crystal & case & functional & remark & stable defect charge at E$_F$ − E$_V$ = 0, with E$_V$ that of a-Al$_2$O$_3$ [e] & most stable charge state when E$_F$ lies at the CBM of a-Al$_2$O$_3$ [e] \\
\hline
oxygen vacancy (V_O) close to the interface between amorphous Al$_2$O$_3$ and amorphous SiO$_2$ & 3.1 Å from interface 1 in a-SiO$_2$, coordinated by 2 Si & HSE06 hybrid DFT & one site in one model; shallow levels aren't counted; includes a wider rearrangement of the stack & 2 & 0.00 \\